Computed values

Ni3Ge(110) deposited on ErNiSb(110)
functional: r2SCAN+rVV10
remark: this method failed a lab check: work of separation
work of separation W_sep: 3.33 J/m^2